Computed values

PBE+U run on Co1 Cs1 Cu1 F5 (No. 15) finished: largest spin moment on one atom = 2.780 μB